{"formula": "Ru(0001) (clean surface)", "case": "reaction Ru(PhEt)(Et-chd) → Ru(PhEt)* + Et-chd* (Ru(PhEt)(Et-chd) = (1-ethyl-1,4-cyclohexadiene)(ethylbenzene)ruthenium) at a full inhibitor layer of 3-hexyne (bound by hexyne → C6H9* + ½ H2; 3.2 per nm²), less one molecule per cell,, 10 Pa gas pressure, 1.57 nm² cell", "xc": "transition-state theory on optB88-vdW//r2SCAN+rVV10", "remark": "not checked against measurements; from a constrained structure, not a true saddle; the final products' energy is unknown; with estimated vibrations", "log10(net TOF / s⁻¹) at 150 °C, without competing reactions": -47.7, "log10(net TOF / s⁻¹) at 250 °C, without competing reactions": -38.7, "log10(net TOF / s⁻¹) at 350 °C, without competing reactions": -32.5}